Calculated properties

formula & space group & theory & remark & result \\
\hline
(110)-oriented Sm3Au3Sb4 surface & I-43d & r2SCAN & on (110), nearest to Sb and Sm & ΔE‡_diss(NH3*, r²SCAN) 1.55 eV; NH3 dissociation barrier starting from the gas-phase molecule at the r2SCAN level 0.31 eV; EFS(NH3 dissociation, adjacent fragments, r²SCAN) -0.55 eV; transition-state energy ETS for dissociative adsorption of NH3 (r²SCAN) 0.31 eV \\
(011)-oriented Ca2ZnGa surface & Pmc2_1 & r2SCAN & on the second side of (011), N next to Ca, H to Ca and Ga & ΔE‡_diss(NH3*, r²SCAN) 0.75 eV; transition-state energy ETS for dissociative adsorption of NH3 (r²SCAN) -0.11 eV; EFS(NH3 dissociation, adjacent fragments, r²SCAN) -1.66 eV \\